Crystal & Space group & System & observed & Theory & Remark & Result \\
\hline
cubic double perovskite Ba$_{2}$BiTaO$_{6}$ & - & - & - & TPSS & - & direction-averaged hole mass m$_{h}$ (harmonic mean) 0.364 mₑ \\
RbLiPb$_{2}$S$_{3}$ & #8 & - & - & DFT-PBEsol & - & direction-averaged hole mass m$_{h}$ (harmonic mean) 2.027 mₑ \\
Lu3Ga2Al2N7 & R3m & - & - & DFT-r2SCAN & - & direction-averaged hole mass m$_{h}$ (harmonic mean) 0.443 mₑ \\
POF & #4 & uniaxially strained by +2.4% along [001] & - & rVV10 & doubtful & direction-averaged hole mass m$_{h}$ (harmonic mean) 1.212 mₑ \\
ordered In$_{0.1}$Ga$_{0.1}$Al$_{0.8}$As$_{0.4}$P$_{0.6}$ & Pm, #6 & (001)-plane biaxial strain: +1.5% & - & WC & - & direction-averaged hole mass m$_{h}$ (harmonic mean) 0.276 mₑ \\
CdHg$_{3}$Mg$_{4}$S$_{2}$Se$_{6}$ & #8 & uniaxially strained by +2% along [010] & - & DFT-PBEsol & doubtful: the gap is so narrow that the bands may be inverted & direction-averaged hole mass m$_{h}$ (harmonic mean) 0.136 mₑ \\
Sn2GeZnS4 & Pm & - & - & DFT (LDA) & - & direction-averaged hole mass m$_{h}$ (harmonic mean) 1.153 mₑ \\
Sc2ZnSnN4 & Pm & - & - & DFT (LDA) & - & direction-averaged hole mass m$_{h}$ (harmonic mean) 1.585 mₑ \\
KRuAlH6 & P312 & - & - & HSEsol & doubtful & direction-averaged hole mass m$_{h}$ (harmonic mean) 2.550 mₑ \\
CuCN & P6mm & - & - & DFT-r2SCAN & - & direction-averaged hole mass m$_{h}$ (harmonic mean) 2.155 mₑ \\
ZnAs2Te & R3m & -0.5% biaxial strain in the (0001) plane & - & DFT (LDA) & - & direction-averaged hole mass m$_{h}$ (harmonic mean) 0.218 mₑ; energy difference ΔE with respect to the unstrained lattice 0.413 meV/atom; mean biaxial stress (tension positive) -0.547 GPa \\
MoSe$_{2}$ & #187 & under an applied pressure of 0.5 GPa & MoSe2 (phase not stated): hole mass 0.75 m_e (monolayer, spin-resolved, heavier of two spin-split valence bands) & DFT (LDA) & - & direction-averaged hole mass m$_{h}$ (harmonic mean) 1.204 mₑ \\
Li$_{2}$HgSiS$_{2}$Se$_{2}$ & #40 & - & - & PBEsol+D3 & doubtful & direction-averaged hole mass m$_{h}$ (harmonic mean) 1.208 mₑ \\
NaLi$_{2}$MoF$_{6}$ & #148 & - & - & MS1 & doubtful & direction-averaged hole mass m$_{h}$ (harmonic mean) 9.302 mₑ \\
α-CuGaO$_{2}$ & - & uniaxially strained by -0.75% along [11$\bar{2}$0] & - & AM05 & doubtful & direction-averaged hole mass m$_{h}$ (harmonic mean) 1.061 mₑ \\
BaLuO$_{6}$I & #149 & - & - & DFT-r2SCAN & doubtful & direction-averaged hole mass m$_{h}$ (harmonic mean) 4.854 mₑ \\
CI$_{3}$F$_{3}$Ge & #12 & - & - & SOGGA11 & doubtful & direction-averaged hole mass m$_{h}$ (harmonic mean) 2.254 mₑ \\
C$_{20}$H$_{24}$N$_{4}$O$_{10}$ & #2 & under an applied pressure of 1.5 GPa & - & PBEsol+D3(BJ) & - & direction-averaged hole mass m$_{h}$ (harmonic mean) 3.828 mₑ \\
LiAg$_{2}$SbCl$_{6}$ & #146 & - & - & DFT-PBEsol & doubtful & direction-averaged hole mass m$_{h}$ (harmonic mean) 1.967 mₑ \\
Si5H10N2Te2 & C2/c & at 6 GPa & - & r²SCAN+rVV10 & - & direction-averaged hole mass m$_{h}$ (harmonic mean) 0.805 mₑ \\
Cs$_{2}$CdSnTeSe$_{3}$ & #8 & - & - & DFT-PBEsol & - & direction-averaged hole mass m$_{h}$ (harmonic mean) 0.531 mₑ \\
K$_{2}$PdHg$_{2}$Cl$_{8}$ & #12 & (100) biaxial strain, ε = +1.5% & - & DFT (LDA) & doubtful: it relaxed to a cell whose proportions differ from the given one's by over 8% & direction-averaged hole mass m$_{h}$ (harmonic mean) 1.553 mₑ; energy difference ΔE with respect to the unstrained lattice 1.810 meV/atom; mean biaxial stress (tension positive) 0.830 GPa \\
Ag$_{3}$I$_{2}$ClBr$_{6}$ & #12 & - & - & DFT-PBEsol & doubtful: the gap is so narrow that the bands may be inverted & direction-averaged hole mass m$_{h}$ (harmonic mean) 0.982 mₑ \\
ZnTiF$_{6}$ & #225 & - & - & WC & doubtful & direction-averaged hole mass m$_{h}$ (harmonic mean) 1.192 mₑ \\